We ran r2SCAN+rVV10 on Sr₄P₂O(101) on top of trigonal SiO₂(10-10), coincidence cell 3 and found that its shortest interfacial contact distance is 1.60 angstrom.

When Pt(100) on top of In₂S₃(001) is calculated with r2SCAN+rVV10, the shortest interfacial contact distance is 2.30 angstrom and the interfacial dipole is 1.09 eV.

When P63/mmc Hf(0001) on P4/nmm NdSF(001) is calculated with r2SCAN+rVV10, the shortest interfacial contact distance is 2.62 angstrom and the interfacial dipole is -0.0247 eV.

We ran r2SCAN+rVV10 on hexagonal C(0001) on top of Sr₃GaN₃(0001) and found that its shortest interfacial contact distance is 3.41 angstrom and its interfacial dipole is 1.02 eV.

When MnPt(110) on top of MoO₃(100) is calculated with r2SCAN+rVV10, the shortest interfacial contact distance is 1.95 angstrom and the interfacial dipole is -1.99 eV.

We ran r2SCAN+rVV10 on Hf(0001) on top of NiBr₂(0001) and found that its shortest interfacial contact distance is 2.81 angstrom and its interfacial dipole is -0.222 eV.

When I41md TaAs(001) on Fm-3m Au(110), fit 4 is calculated with r2SCAN+rVV10, the shortest interfacial contact distance is 2.63 angstrom and the junction contact potential is -0.721 eV.

When Y₂BiO₂(001) on top of NaCl(100) is calculated with r2SCAN+rVV10, the shortest interfacial contact distance is 3.09 angstrom and the interfacial dipole is 2.36 eV.